Simulation summary

LDA on r2SCAN+rVV10 geometries run on a Wulff-shaped particle of α-PbO2-type (Pbcn) GeO2, with water at a chemical potential of -1.5 eV from a free molecule's energy at 0 K, from bulk and surface energies alone (remark: the same calculation in r2SCAN+rVV10 missed its lab check; rough under about 2 nm) finished: equivalent sphere diameter below which it is more stable than the rutile (P42/mnm) phase (at that phase's density) = 1.5 nm